Computed values

formula; case; method; remark; perpendicular distance from the mid-plane of the sheet [angstrom]
one Pb atom on free-standing pristine monolayer 1H-MoSe2; where it lands; r2SCAN+rVV10; this method missed its lab check; 4.39